DFT results

(111) surface of silicon with every outermost atom terminated by a single hydrogen atom, etch step (*Si)GeH2(OH) + HCl(g) → *SiH + GeH2Cl(OH)(g) (HCl breaking the last Ge-Si back bond), 1.15 nm² cell by transition-state theory on r2SCAN+rVV10 (remark: this method missed its lab check on barriers) → log₁₀ of the barrier-crossing rate (s⁻¹ per free site) from the gas phase at 25 °C and 1 Torr -18.9, log₁₀ of the barrier-crossing rate (s⁻¹ per free site) from the gas phase at 250 °C and 1 Torr -9.7, log₁₀ of the barrier-crossing rate (s⁻¹ per free site) from the gas phase at 600 °C and 1 Torr -4.7, common logarithm of the rate coefficient in s⁻¹ for crossing the barrier from the adsorbed state at 25 °C -15.8, common logarithm of the rate coefficient in s⁻¹ for crossing the barrier from the adsorbed state at 250 °C -3.8, common logarithm of the rate coefficient in s⁻¹ for crossing the barrier from the adsorbed state at 600 °C 2.6
α-cristobalite SiO$_{2}$(101) surface with 4.9 single silanols/nm², etch step (*O)3Si(CH3) + HF(g) → (*O)3SiF + CH4(g) (HF replacing CH3), 1.63 nm² cell by transition-state theory on HSE06-D3(BJ)//r2SCAN+rVV10 (remark: r2SCAN+rVV10 missed its lab check on barriers) → log₁₀ of the barrier-crossing rate (s⁻¹ per free site) from the gas phase at 25 °C and 1 Torr -25.1, log₁₀ of the barrier-crossing rate (s⁻¹ per free site) from the gas phase at 250 °C and 1 Torr -13.3, log₁₀ of the barrier-crossing rate (s⁻¹ per free site) from the gas phase at 600 °C and 1 Torr -7.0, common logarithm of the rate coefficient in s⁻¹ for crossing the barrier from the adsorbed state at 25 °C -23.8, common logarithm of the rate coefficient in s⁻¹ for crossing the barrier from the adsorbed state at 250 °C -8.2, common logarithm of the rate coefficient in s⁻¹ for crossing the barrier from the adsorbed state at 600 °C 0.1